Computed values

[r2SCAN+rVV10] vacuum-separated HfO2 (001) slab containing 12 cation planes and constructed from the non-centrosymmetric orthorhombic structure (space group Pca2_1), polar axis c, with 1 × (F⁻ added on the positive face and O replaced by F on the negative face) per 26 Å² cell (remark: not checked against measurements): cation layer 7–8 spacing change vs. bulk (layer 1 at the positive polar face) = -0.1 %, cation layer 8–9 spacing change vs. bulk (layer 1 at the positive polar face) = -0.1 %, cation layer 9–10 spacing change vs. bulk (layer 1 at the positive polar face) = -0.2 %, cation layer 10–11 spacing change vs. bulk (layer 1 at the positive polar face) = 0.5 %, cation layer 11–12 spacing change vs. bulk (layer 1 at the positive polar face) = -1.0 %